First-principles data

| compound | symmetry | system | theory | remark | result |
|---|---|---|---|---|---|
| freestanding (11-20)-oriented α-Ga2O3 (corundum structure, R-3c) film 6 cation layers thick | - | pristine surface, indexed using lattice parameters 5.0, 5.0 and 13.4 Å | LDA on r2SCAN+rVV10 geometries | not checked against measurements | surface energy (mean of both faces) 1.8 J/m²; energy relative to the bulk β (C2/m) phase 348.5 meV per cation; energy of the crystal that it was cut from relative to the bulk β (C2/m) phase -6.1 meV per cation; magnitude of the difference between its faces' vacuum levels 0.00 eV |
| unsupported 6-cation-layer (101) slab cleaved from ferroelectric o-HfO2 (Pca21) | - | polar axis along c, 1×2 supercell, 1 O²⁻ transferred from the negative to the positive surface per 73 Å² | r2SCAN+rVV10 | not checked against measurements | surface energy (mean of both faces) 2.1 J/m²; energy relative to the bulk monoclinic (P21/c) phase 854.5 meV per cation; energy of the crystal that it was cut from relative to the bulk monoclinic (P21/c) phase 44.8 meV per cation; energy change from the bare film (per pair of charges put on the faces, negative if favorable) -1.864 eV; vacuum level at the polarization's positive face minus that at its negative face 0.27 eV; change in ionisation energy from the bare film (from the bulk band edge, mean of both faces) 0.15 eV |
| freestanding (01-12)-oriented α-Al2O3 (corundum structure, R-3c) film 8 cation layers thick | - | indexed in a 4.8 × 4.8 × 13.0 Å basis, double-sided replacement of oxygen with NH, 1 per side per 24 Å² cell | PBEsol on r2SCAN+rVV10 geometries | not checked against measurements | surface energy (mean of both faces, relative to the crystal and free NH3 and H2O at 0 K) 2.5 J/m²; energy relative to the bulk α (corundum, R-3c) phase and free NH3 and H2O at 0 K 483.3 meV per cation; energy change from the bare film (per O replaced by NH, taking up NH3 and giving off H2O, negative if favorable) 1.084 eV |
| (100) slab in vacuum with 8 cation layers cleaved from bulk rock-salt MgO (space group Fm-3m) | - | 2×2 cell, with 2 × (O replaced by 2 F) on each face per 35 Å² cell | PBEsol on r2SCAN+rVV10 geometries | not checked against measurements | surface energy (mean of both faces, relative to the crystal and free HF and H2O at 0 K) -0.4 J/m²; energy relative to the bulk rock salt (Fm-3m) phase and free HF and H2O at 0 K -58.9 meV per cation; energy change from the bare film (per O replaced by 2 F, taking up HF and giving off H2O, negative if favorable) -1.566 eV; magnitude of the difference between its faces' vacuum levels 0.01 eV |
| a free-standing (100) film of 6 cation layers cut from antipolar orthorhombic (Pbca) Hf0.5Zr0.5O2 | - | indexed on a 10.0 × 5.2 × 5.1 Å cell, Hf and Zr in alternate planes, bare | PBEsol on r2SCAN+rVV10 geometries | not checked against measurements | surface energy (mean of both faces) 1.8 J/m²; energy relative to the bulk monoclinic (P21/c) phase 545.7 meV per cation; energy of the crystal that it was cut from relative to the bulk monoclinic (P21/c) phase 40.9 meV per cation; magnitude of the difference between its faces' vacuum levels 0.00 eV |
| unsupported (101) thin film of I41/amd anatase TiO2 with a thickness of 4 metal-atom layers | - | (2×1) surface cell, 2 × (O → NH) substitution per face per 39 Å² | r2SCAN+rVV10 | not checked against measurements | surface energy (mean of both faces, relative to the crystal and free NH3 and H2O at 0 K) 1.6 J/m²; energy change from the bare film (per O replaced by NH, taking up NH3 and giving off H2O, negative if favorable) 0.915 eV |
| a free-standing (010) film of 2 cation layers cut from monoclinic (P21/c) ZrO2 | - | bare | one-shot HSE06 on r2SCAN+rVV10 orbitals and geometries | not checked against measurements; it may have no barrier to the lower form; only metastable | surface energy (mean of both faces) 2.0 J/m²; energy relative to the bulk monoclinic (P21/c) phase 1653.7 meV per cation |
| cobalt monosilicide (100) surface | #198 | outer planes as cut: Co/Si/CoSi/Co at depths of 0.0/0.1/0.9/2.2 Å | RPBE//rev-vdW-DF2 | not checked against measurements | surface energy 1.7 J/m² |
| nickel disilicide (132) surface | - | fluorite structure, unreconstructed, terrace ending in a whole Si-Ni-Si layer, vicinal to (111), lowest-energy edge termination in PBEsol at midway chemical potentials, whose least coordinated atom is Si with 5 neighbours, stoichiometric | LDA on rescaled PBEsol geometries | not checked against measurements | surface energy 1.6 J/m² |
| rhodium (132) surface | #225 | vicinal to (111), no surface reconstruction | RPBE on rescaled PBEsol geometries | not checked against measurements | surface energy 2.2 J/m² |
| platinum silicide (100) surface | #62 | outer planes as cut: Si/Pt2/Si/Si at depths of 0.0/1.0/2.0/2.8 Å, axes: 5.7 × 3.6 × 6.0 Å | RPBE//rev-vdW-DF2 | not checked against measurements | surface energy 1.2 J/m² |
| substrate-free film of 6 cation layers cut parallel to (10-10) from a wurtzite-type ZnO crystal (P63mc) | - | 2×1 cell, with 1 × (3 O replaced by 2 N) on each face per 34 Å² cell | r2SCAN+rVV10 | not checked against measurements | surface energy (mean of both faces, relative to the crystal and free NH3 and H2O at 0 K) 3.4 J/m²; energy relative to the bulk wurtzite (P63mc) phase and free NH3 and H2O at 0 K 593.2 meV per cation; energy change from the bare film (per 3 O replaced by 2 N, taking up NH3 and giving off H2O, negative if favorable) 4.408 eV; magnitude of the difference between its faces' vacuum levels 0.01 eV; change in ionisation energy from the bare film (from the bulk band edge, mean of both faces) -0.58 eV |
| titanium disilicide (011) surface | #70 | outer planes as cut: Si2/Si2/Ti2/Si2 at depths of 0.0/1.0/2.0/3.0 Å, axes: 4.8 × 8.3 × 8.5 Å | RPBE//rev-vdW-DF2 | not checked against measurements | surface energy (at mid-range chemical potentials) 1.8 J/m² |
| CoSi2 | - | (112) surface, fluorite structure, unreconstructed, terrace ending in a whole Si-Co-Si layer, vicinal to (111), second lowest-energy edge termination in PBEsol at midway chemical potentials, whose least coordinated atom is Si with 5 neighbours, stoichiometric | r2SCAN+rVV10 on rescaled PBEsol geometries | not checked against measurements | surface energy 2.4 J/m² |
| copper dialuminide (100) surface | #140 | outer planes as cut: Cu2/Al2/Al2/Cu2 at depths of 0.0/1.0/2.1/3.0 Å, axes: 6.0 × 6.0 × 4.9 Å | optB88-vdW//rev-vdW-DF2 | not checked against measurements | surface energy (at mid-range chemical potentials) 1.6 J/m² |
| pentamolybdenum trisilicide (101) surface | #140 | outer planes as cut: Si/Mo/Mo/Si at depths of 0.0/0.4/1.1/1.5 Å, axes: 9.7 × 9.7 × 4.9 Å | rev-vdW-DF2 | not checked against measurements | surface energy (at mid-range chemical potentials) 2.6 J/m²; surface energy (Si-poor limit) 2.6 J/m²; surface energy (Si-rich limit) 2.6 J/m² |
| IrAl (111) surface | #221 | outer planes as cut: Al/Ir/Al/Ir at depths of 0.0/0.9/1.7/2.6 Å | r2SCAN+rVV10//rev-vdW-DF2 | not checked against measurements | surface energy (at mid-range chemical potentials) 2.3 J/m² |
| Rh2Si (102) surface | #62 | outer planes as cut: Si/Si2/Si/Rh at depths of 0.0/0.2/0.4/0.6 Å, axes: 5.5 × 3.9 × 7.4 Å | RPBE//rev-vdW-DF2 | not checked against measurements | surface energy (at mid-range chemical potentials) 1.9 J/m² |
| unsupported (101) slab of rutile SnO2 (space group P42/mnm) containing 6 cation layers | - | 27 Å² surface cell, 1 O swapped for NH on each of the top and bottom faces | LDA on r2SCAN+rVV10 geometries | not checked against measurements | surface energy (mean of both faces, relative to the crystal and free NH3 and H2O at 0 K) 2.0 J/m²; energy relative to the bulk rutile (P42/mnm) phase and free NH3 and H2O at 0 K 562.8 meV per cation; energy change from the bare film (per O replaced by NH, taking up NH3 and giving off H2O, negative if favorable) 0.322 eV |
| ruthenium monosilicide (210) surface | #221 | outer planes as cut: Si/Ru/Si/Ru at depths of 0.0/0.7/1.3/2.0 Å | optB88-vdW//rev-vdW-DF2 | not checked against measurements | surface energy (at mid-range chemical potentials) 2.1 J/m² |
| vanadium trialuminide (100) surface | #139 | axes: 3.8 × 3.8 × 8.3 Å | r2SCAN+rVV10//rev-vdW-DF2 | not checked against measurements | surface energy 2.2 J/m² |
| niobium disilicide (11-21) surface | #181 | outer planes as cut: NbSi2/Si/NbSi/Si at depths of 0.0/0.3/0.4/1.8 Å | optB88-vdW//rev-vdW-DF2 | not checked against measurements | surface energy 2.5 J/m² |
| free-standing (01-11) film of 6 cation layers cut from hexagonal (P-3m1) La2O3 | - | indexing cell 3.9 × 3.9 × 6.1 Å, surface cell 2×1, H2O coverage per face: 1 per 55 Å² | LDA on r2SCAN+rVV10 geometries | the same calculation in r2SCAN+rVV10 missed its lab check | surface energy (mean of both faces, relative to the crystal and free H2O at 0 K) 0.3 J/m²; energy change from the bare film (per H2O taken up, negative if favorable) -1.912 eV |